DFT results

Ta(110) with 3.3×10¹⁴ cm⁻² Cl adsorbed on the terrace, etch step *TaO + *Cl → TaOCl(g) (the Ta is an adatom, and takes Cl from the terrace), surface unit cell of 1.23 nm² | transition-state theory on RPBE//r2SCAN+rVV10 (remark: not checked against measurements; a higher saddle may lie on the way; the products lie above the transition state) | log10[k(25 °C)/s⁻¹] for crossing the barrier: 6.8 | log10[k(250 °C)/s⁻¹] for crossing the barrier: 9.4 | log10[k(600 °C)/s⁻¹] for crossing the barrier: 10.7
hydroxylated α-cristobalite SiO₂(101) with 4.9 single silanols per nm², reaction Hf-O-H* + SiH3(NiPr2) → Hf-O-SiH3* + HNiPr2 (next cycle's ligand exchange; following O-H* + HfCl4 → O-HfCl3* + HCl and then O-HfCl3* + H2O → O-HfCl2(OH)* + HCl and then O-HfCl2(OH)* + H2O → O-HfCl(OH)2* + HCl and then O-HfCl(OH)2* + H2O → O-Hf(OH)3* + HCl; the grafted Hf is bonded to one O and one OH of the surface), surface cell area 1.63 nm² | transition-state theory on rev-vdW-DF2//r2SCAN+rVV10 (remark: r2SCAN+rVV10 missed its lab check on barriers) | base-10 logarithm of the rate constant (s⁻¹) at 100 °C, with the adsorbed state as the initial state: 8.4 | base-10 logarithm of the rate constant (s⁻¹) at 200 °C, with the adsorbed state as the initial state: 9.1 | base-10 logarithm of the rate constant (s⁻¹) at 300 °C, with the adsorbed state as the initial state: 9.6 | base-10 logarithm of the rate constant (s⁻¹) at 400 °C, with the adsorbed state as the initial state: 9.9
clean 2×1-reconstructed Si(001) surface containing rebonded SB steps, reaction Ge2H6(g) → Ge2H5* + H* (dissociative adsorption) at two neighbouring rebonded atoms at a step's foot (bare Si and bare Si), surface cell area 4.73 nm² | transition-state theory on HSE06-D3(BJ)//r2SCAN+rVV10 (remark: r2SCAN+rVV10 missed its lab check on barriers; other bonds change too; the steps were kept buckled, though a level form with spins is lower in some methods) | base-10 logarithm of the rate constant (s⁻¹) at 400 °C, with the adsorbed state as the initial state: 10.7 | base-10 logarithm of the rate constant (s⁻¹) at 600 °C, with the adsorbed state as the initial state: 11.0 | base-10 logarithm of the rate constant (s⁻¹) at 800 °C, with the adsorbed state as the initial state: 11.3 | base-10 logarithm of the rate constant (s⁻¹) at 1000 °C, with the adsorbed state as the initial state: 11.4
Si₃N₄(0001) (β phase) covered by OH at 6.0 per nm² and NH at 6.0 per nm², etch step (*N)2(*NH)SiF + HF(g) + H2O(g) → (*N)(*NH)SiF2 + *NH + H2O(g) (HF breaking the Si-N back bond (to *N), with H2O as the proton's relay), surface unit cell of 1.50 nm² | transition-state theory on RPBE//r2SCAN+rVV10 (remark: r2SCAN+rVV10 missed its lab check on barriers; the surface is metastable, as it has a lower form) | base-10 logarithm of the forward rate constant in s⁻¹ at 25 °C, with the adsorbed state as the initial state: -14.3 | base-10 logarithm of the forward rate constant in s⁻¹ at 250 °C, with the adsorbed state as the initial state: -3.4 | base-10 logarithm of the forward rate constant in s⁻¹ at 600 °C, with the adsorbed state as the initial state: 2.4